We ran DFT (r2SCAN) on orthorhombic MnAsSiO (Pmma) (remark: not the ground state; doubtful: it relaxed to a cell whose proportions differ from the given one's by over 8%) and found that its magnetic moment per atom is 1.06 μ_B/atom.
When tetragonal Np2Te5 (P42/nmc) (+0.5% [110] uniaxial strain) is calculated with hybrid DFT (HSE06), the magnetic moment per atom is 1.00 μ_B/atom.
We ran DFT-PBEsol on tetragonal Au3Li2Er (P4/mmm) (same cell size and shape as LaLi2Au3) and found that its magnetic moment per atom is 0.40 μ_B/atom.
We ran DFT (r2SCAN) on monoclinic Ni2Pt3Fe4 (C2/m) (same cell size and shape as Fe4Pt3Pd2) and found that its magnetic moment per atom is 1.68 μ_B/atom.
We ran DFT (LDA) on tetragonal Ga2Ir4VMg (P4/mmm) and found that its magnetic moment per atom is 0.12 μ_B/atom.
When monoclinic Rh7Cr3 (C2/m) is calculated with DFT (r2SCAN) (remark: not the ground state), the magnetic moment per atom is 0.60 μ_B/atom.
When rhombohedral VMn2CoO6 (R3) is calculated with DFT-PBEsol (remark: doubtful), the magnetic moment per atom is 0.00 μ_B/atom.
We ran DFT (r2SCAN) on cubic ZnFe4Ta (F-43m) and found that its magnetic moment per atom is 1.20 μ_B/atom.
When tetragonal gadolinium orthovanadate (I41/amd) (-2.4% [001] uniaxial strain) is calculated with DFT-PBEsol, the magnetic moment per atom is 1.17 μ_B/atom.
When ZrTa2Fe3 (P4/mmm) (+2.4% biaxial strain in the (001) plane) is calculated with MN15-L, the magnetic moment per atom is 0.52 μ_B/atom.
When monoclinic Ni4PdCo3 (C2/m) (-1% isotropic strain within the (100) plane) is calculated with DFT (r2SCAN), the magnetic moment per atom is 1.09 μ_B/atom.
When cubic Al3Pu (Pm-3m) is calculated with SCAN+rVV10 (remark: not the ground state), the magnetic moment per atom is 1.39 μ_B/atom.
When cubic CdCoMn2 (F-43m) is calculated with DFT (r2SCAN) (remark: not the ground state), the magnetic moment per atom is 2.26 μ_B/atom.
When cubic CoNi4Nb (F-43m) is calculated with DFT-PBEsol, the magnetic moment per atom is 0.30 μ_B/atom.
When tetragonal Al8Fe4La (I4/mmm) (-1.5% isotropic strain within the (001) plane) is calculated with r2SCAN+rVV10, the magnetic moment per atom is 0.55 μ_B/atom.
When LiCrTe2 (P-3m1) is calculated with DFT-PBEsol, the magnetic moment per atom is 0.75 μ_B/atom.
When tetragonal GaPd2Fe (P4/mmm) is calculated with hybrid DFT (HSE06), the magnetic moment per atom is 0.88 μ_B/atom.
When Mn3B4 (Immm) is calculated with DFT (LDA), the magnetic moment per atom is 0.57 μ_B/atom.
When ThCr2Si2-type Co2NpSi2 is calculated with hybrid DFT (HSE06) (remark: not the ground state), the magnetic moment per atom is 0.70 μ_B/atom.
When orthorhombic CoIr3Ru2 (Amm2) (+2% [100] uniaxial strain) is calculated with DFT (LDA), the magnetic moment per atom is 0.11 μ_B/atom.
We ran DFT-PBEsol on Gd2Au2In (P4/mbm) and found that its magnetic moment per atom is 2.90 μ_B/atom.
We ran DFT (r2SCAN) on rhombohedral Al2Co4NiCr (R-3m) and found that its magnetic moment per atom is 0.75 μ_B/atom.
We ran WC on Co8Mn3FeGa4 (Pm-3m) and found that its magnetic moment per atom is 1.08 μ_B/atom.
When rhombohedral VBiCl6 (R-3) (-1% [0001] uniaxial strain) is calculated with DFT-PBEsol, the magnetic moment per atom is 0.25 μ_B/atom.
When tetragonal Au3Mn2 (I4/mmm) ((001) in-plane biaxial strain of +3%, no out-of-plane cell relaxation) is calculated with DFT-PBEsol, the magnetic moment per atom is 1.64 μ_B/atom.
When tetragonal Co5USi3 (P4/mmm) (+1.5% isotropic strain within the (001) plane) is calculated with DFT (r2SCAN) (remark: doubtful), the magnetic moment per atom is 0.45 μ_B/atom.
We ran DFT-PBEsol on CoNiCu2 (P-6m2) and found that its magnetic moment per atom is 0.44 μ_B/atom.
We ran DFT-PBEsol on tetragonal Al5Cu4Mn (P4/mmm) and found that its magnetic moment per atom is 0.10 μ_B/atom.
We ran HISS on Mn2FeNi9 (P-3m1) and found that its magnetic moment per atom is 1.44 μ_B/atom.
When BaFeMnP2 (I-4m2) is calculated with optB88-vdW, the magnetic moment per atom is 0.20 μ_B/atom.
We ran DFT-PBEsol on orthorhombic NiCoSc6 (Pmmm) (+2.4% [010] uniaxial strain, lateral dimensions fixed) and found that its magnetic moment per atom is 0.09 μ_B/atom.
We ran DFT (r2SCAN) on KNdO2 (R-3m) (+1% biaxial strain in the (10-10) plane) and found that its magnetic moment per atom is 0.75 μ_B/atom.